Simulation summary

Crystal	Symmetry	Theory	Shear modulus μ [GPa]	Young's modulus [GPa]
Zr3N	Im-3	r2SCAN meta-GGA	38	104
tetragonal VCo4H5	I4/m, no. 87	r2SCAN meta-GGA	129	318